DFT results

Calculations on an F atom (bonded to C, and to Hf of the surface) of intact adsorbed CF4 on fluorinated monoclinic HfO₂(001) with 7.6 × 10¹⁴ bridging F atoms/cm² (surface coverage 0.95 nm⁻²) with PBEsol ΔSCF on r2SCAN+rVV10 geometries (remark: its lab check passed, but had no case like this; one of several forms of this termination; the surface is metastable, as it has a lower form) yield a F 1s binding energy (referenced to the vacuum level of the adsorbate-free surface, calibrated to one measured line) of 694.69 eV.
With rev-vdW-DF2, we obtain for the band of the scissor of CH2 bonded to C and Mo (one mode per cell) at the reacting site after the step O-MoCl4* + BEt3 → O-MoEtCl3* + BEt2Cl (earlier: MoCl5 binds at O-H and loses Cl as HCl) on hydroxylated (101) face of α-cristobalite SiO₂ with 4.9 OH nm⁻² present as single silanols (simulation cell of 1.6 nm²) (remark: not checked against measurements; the product may have lower forms) an out-of-plane IR intensity per cell of 3.5 km/mol.